With SOGGA11, we obtain for a zinc dopant on a cobalt site (Zn<sub>Co</sub>) (site 1 of 7) in trigonal Co<sub>7</sub>Pd<sub>4</sub>Ni<sub>3</sub> (P3m1, No. 156) (doped with 14.3% zinc) a density of states within about 0.4 eV of the Fermi energy of 1.276 states/eV per atom, a spin polarisation of the electronic states near the Fermi level of -55.57 %, a total magnetic moment per cell of 13.01 Bohr magnetons and a largest local spin magnetic moment μ<sub>spin</sub> of 1.796 Bohr magnetons.
Calculations on a fluorine dopant on an oxygen site (F<sub>O</sub>) (site 1 of 3) in rhombohedral LiBa<sub>5</sub>Nb<sub>4</sub>O<sub>15</sub> (R-3m, No. 166) (1 out of 15) with PBEsol yield a density of states within about 0.4 eV of the Fermi energy of 0.194 states/eV per atom.